{"compound": "one CO molecule on free-standing graphene with a ten-atom hole (two fused rings) whose 8 rim atoms each carry one H", "method": "RPBE-D3(0) on r²SCAN+rVV10 geometries", "remark": "r2SCAN+rVV10 missed its lab check on the few such cases measured; partly strain, at r2SCAN+rVV10's lattice constant; only a gas that has settled in a well meets a barrier", "ΔE (free gas → permeation TS) [eV]": -0.044}
{"compound": "one N2 molecule on free-standing nanoporous monolayer h-BN (one six-atom ring removed, 6 rim atoms each terminated by one H)", "method": "rev-vdW-DF2 on r²SCAN+rVV10 geometries", "remark": "r2SCAN+rVV10 missed its lab check on the few such cases measured; partly strain, at r2SCAN+rVV10's lattice constant", "ΔE (free gas → permeation TS) [eV]": 1.41, "permeation barrier from the physisorbed state [eV]": 1.51}